* pseudomorphic V on Ni(110): RPBE (remark: the same calculation in r2SCAN+rVV10 missed its lab check on wetting; the program warned about an electronic state) energy per atom to add monolayer 2 from the unstrained bulk metal 0.15 eV, energy per atom to add monolayer 3 from the unstrained bulk metal 0.13 eV
* OH-terminated α-cristobalite SiO$_2$(101) bearing 4.9 single Si–OH groups per square nanometer, N atom (in C8H26N4Zr; bonded to 2 C and Zr; one of 2 alike) of reacted Zr(NMe2)4 (turned into C8H26N4Zr (with H2 from the slab, on O)), 0.61 nm⁻² coverage: PBEsol ΔSCF on r²SCAN+rVV10 geometries (remark: its lab check passed, but had no case like this; other products may be lower) core-level N 1s binding energy (from the vacuum level of the adsorbate-free surface, calibrated to one measured line) 403.56 eV
* the second transition state in the aqueous cleavage of the Si-Sn bond of SiH3-SnH3 (a cluster model of SiGeSn) by water, 3 further explicit waters, in pure water, direct path with no adduct; at this point: 2 H transfers: ωB97M-V/SMD//B3LYP-D4 intrinsic atomic orbital charge on the central Si 1.03 e, intrinsic atomic orbital charge on the leaving Sn 0.12 e
* rutile (TiO$_2$), ruthenium atom occupying a titanium lattice site, Δμ$_i$ = 0 for all elements, relative to the elemental phases: rev-vdW-DF2 with HSE06 band edges (remark: not checked against measurements) formation energy with Fermi level in mid gap 6.70 eV, most stable charge with Fermi level in mid gap 0.00 e
* Mg solute at the Σ13 (431)/[-111] symmetrical tilt grain boundary of bcc Mo, solute coverage of one atom per 1.01 nm²: GGA-PBEsol (remark: the same calculation in r2SCAN missed its lab check) segregation energy from a substitutional site in bulk Mo (negative if bound) (most stable site) -0.42 eV
* bare (111)-oriented aluminum surface, surface Al atom (bonded to 6 Al, and to Cl of the adsorbate; 0.4 Å above the adsorbate-free surface's top heavy atom) beside adsorbed atomic Cl, 0.91 nm⁻² coverage: r²SCAN on r²SCAN+rVV10 geometries Bader charge of Al (ground state) 0.83 e, Bader charge of Al (with the core hole, counting its charge) -0.37 e
* gaseous AsHF⁻, singlet, anion of: fluorohydridoarsenic: ωB97X-D3(BJ) zero-point energy 0.212 eV
* amorphous In-Ga oxide (In:Ga = 3:1), O atom (bonded to 2 In and 1 Ga; 2.60 Å from the defect) at interstitial H (charge -1; as a hydroxyl; nearest metals In at 2.6 Å, In at 2.6 Å, In at 2.6 Å, In at 2.8 Å and In at 3.1 Å): HSE06 on r²SCAN geometries (remark: such values missed their lab check; a learned potential made the glass; it may ionize in a larger cell; metals trap two of the electrons, and in HSE06 such forms are almost never as stable as charge +1; includes a lasting rearrangement of the glass) quadrupole coupling C_Q of ¹⁷O 6.01 MHz
* amorphous In-Zn oxide (In:Zn = 2:1), Zn atom (bonded to 4 O at 1.95 to 2.05 Å) (the higher in coupling of 2 such), defect-free, quenched sample 1: r²SCAN (remark: such values missed their lab check; a learned potential made the glass) quadrupole coupling C_Q of ⁶⁷Zn 19.5 MHz, field-gradient asymmetry η 0.85
* dissociation of gaseous TaBr into Ta and Br atoms: B2GP-PLYP-D3(BJ)//ωB97X-D3(BJ) (remark: not checked against measurements; includes a large, rough spin-orbit shift; a ground state's spin is unsure; spin-contaminated; an atom's spin-orbit lowering may be too small) bond dissociation energy at 0 K 3.59 eV
* wurtzite BeO (space group P63mc), In on Be's site, with the pure elements as reservoirs: rev-vdW-DF2 with HSE06 band edges (remark: not converged with the cell's size; not checked against measurements) formation energy with Fermi level in mid gap 7.53 eV, most stable charge with Fermi level in mid gap 1 e
* Rh (space group Fm-3m, cubic), Li_Rh at the ISF on the (111) plane: RPBE on r²SCAN geometries (remark: not checked against measurements) segregation energy (on the site nearest the fault plane, negative if bound) -0.203 eV
* RuOF$_3$···HF product complex formed by gas-phase abstraction from RuOF$_4$ by atomic hydrogen, multiplicity = 2: PBE0-D3(BJ)//ωB97X-D3(BJ) (remark: not checked against measurements) enthalpy at 298 K relative to the separated reactants -312.0 kJ/mol
* N_O defect in a-In-Zn-O (In/Zn = 1/5), O site, d(O–Zn) = 1.96, 1.99, 2.01, 2.09 Å in the pristine structure: DD-PBE0 (remark: a learned potential made the glass; not checked against measurements, and a related check on crystals missed; one site in one model) reaction energy of filling the O vacancy (negative if favourable) (from ½N2, charge 0 when empty and -1 when filled, Fermi level at the conduction band minimum) 0.20 eV, reaction energy of filling the O vacancy (negative if favourable) (from ½N2, charge +2 when empty and -1 when filled, Fermi level at the conduction band minimum) 0.16 eV
* Hf-alloyed SrTiO$_3$ perovskite with 1 Hf on the Ti sublattice per 4 formula units, (001) film, -2% epitaxial strain, P4 structure: r²SCAN+rVV10 (remark: not checked against measurements; for one orientation of the dopants) share of O in the valence band edge 0.97, share of Ti in the conduction band edge 0.96
* cleavage of the Si–Ge bond by aqueous NH$_2$O⁻ in the SiH$_2$(GeH$_3$)-GeH$_3$ cluster model of SiGe, 3 added explicit waters, c(etchant) = 1 mol/L, along the associative path: r²SCAN-D4/SMD//B3LYP-D4 (remark: this method missed its lab check; the change with temperature is unreliable; ωB97M-V's barriers for Ge and SiGe are far above those from measured etch rates) log10 of the Eyring rate per bond in s⁻¹ (80 °C, 1 mol/L of etchant) 3.1
* second intermediate in the aqueous oxidation of the Si-Ge bond of Si(SiH3)2(OH)-GeH3 (a cluster model of SiGe) by H2O2, 3 further explicit waters, etchant at 1 mol/L, multistep oxidation; at this point: adduct: ωB97M-V/SMD//B3LYP-D4 Si-Ge Wiberg bond order (bond to the leaving group) 0.75, intrinsic atomic orbital charge on the central Si 0.68 e, intrinsic atomic orbital charge on the leaving Ge 0.06 e
* HF-adsorbed fluorinated β-Ga$_2$O$_3$(010) (5.8 HF nm⁻², rearranged termination with terminal and bridging F), removal of one surface atom as GaF3(g), 1.37 nm² surface cell: rev-vdW-DF2//r²SCAN+rVV10 (remark: not checked against measurements; a rebuilt layer, which a real surface needn't reach; an upper bound) removal energy (at the easiest site found, with any ligands taken from the surface) 2.41 eV
* α-In$_2$Se$_3$-type In$_2$S$_3$ monolayer, at -2% biaxial strain, in a form with sixfold metals and the middle anion centred (AbCaB), on the polar form's lattice: GGA-PBEsol (remark: not checked against measurements) energy relative to the polar form -60.66 meV per 5-atom cell
* wurtzite AlN (space group P6$_3$mc, hexagonal), germanium atom occupying a nitrogen lattice site, most stable geometry for each charge state: HSE (remark: not checked against measurements) lowest principal value of the elastic dipole (positive if it expands the crystal) (charge 0) 20.3 eV, middle principal value of the elastic dipole (positive if it expands the crystal) (charge 0) 25.7 eV, highest principal value of the elastic dipole (positive if it expands the crystal) (charge 0) 27.1 eV
* zinc blende GaAs (space group F-43m, cubic), phosphorus atom occupying a gallium lattice site, charge state +1, 1 unpaired electron, free-carrier scattering neglected, defect concentration 1 × 10²⁰ cm⁻³: HSE06 (partly with r²SCAN force constants) + T-matrix and Boltzmann transport (remark: the same calculation in r2SCAN missed its lab check on dopants that give free carriers; the defect's scattering is probably a little low; leaves out scattering by the defect's spin or reorientation; from a small supercell, whose images affect the defect strongly) mean phonon-defect scattering rate (0.5 THz) 0.70 ns⁻¹, mean phonon-defect scattering rate (1 THz) 30 ns⁻¹, mean phonon-defect scattering rate (1.5 THz) 200 ns⁻¹, mean phonon-defect scattering rate (2 THz) 93 ns⁻¹, mean phonon-defect scattering rate (3 THz) 49 ns⁻¹, mean phonon-defect scattering rate (4 THz) 29 ns⁻¹
* a-In–Ga–Zn–O with cation ratio In:Ga:Zn = 1:4:1, In atom (neighbours O at 2.01, 2.11, 2.22, 2.34 and 2.37 Å; nearest metal Ga at 2.94 Å; 2.32 Å from the defect) at an O vacancy (charge +1; the missing O was bonded to 3 In and 1 Ga; nearest metals Ga at 1.9 Å, In at 2.3 Å, In at 2.6 Å, In at 2.6 Å and Ga at 3.2 Å): r²SCAN (remark: not checked against measurements; a learned potential made the glass; this method's Ga and In couplings were 30 to 70% too small in two measured radicals; the isotropic part lacks core polarization; this form is never the stable one in HSE06) isotropic ¹¹⁵In hyperfine coupling 766 MHz, principal ¹¹⁵In hyperfine value (smallest in size) 746 MHz, principal ¹¹⁵In hyperfine value (middle in size) 748 MHz, principal ¹¹⁵In hyperfine value (largest in size) 803 MHz
* amorphous Si$_4$O$_5$N$_2$ with one added Ga atom, E$_F$ halfway between the valence and conduction band edges: HSE06 on r²SCAN geometries (remark: not checked against measurements; a learned potential made the glass; the cell was lower at charge 0, which isn't counted) most stable charge state 1 e
* isolated slab with 4 metal-atom layers built from bulk ferroelectric Pca21 HfO$_2$ in the (101) orientation, c as the polar axis, uptake of 3 H$_2$O per surface plus transfer of 1 H⁺ from the positive to the negative surface, cell area 36 Å²: one-shot HSE06 on r²SCAN+rVV10 orbitals and geometries (remark: this method missed its lab check; sensitive to the arrangement of H; the k-mesh can miss a band edge) ionisation energy (from the bulk band edge, polarization's positive face) 7.55 eV, ionisation energy (from the bulk band edge, polarization's negative face) 6.40 eV